Simulation summary

| Crystal | Space group | Method | Excess of the least direct gap over the band gap by DD-r2SCANH [eV] |
|---|---|---|---|
| tetragonal BaCd(N3)4 | I-42m | DD-r2SCANH with spin-orbit coupling | 0.00 |
| anatase TiO2 | I41/amd | DD-r2SCANH | 0.34 |
| monoclinic RbBi2F7 | C2/m | DD-r2SCANH with spin-orbit coupling | 0.23 |
| rhombohedral Y3Mg2N4Cl | R-3m | DD-r2SCANH with spin-orbit coupling | 0.45 |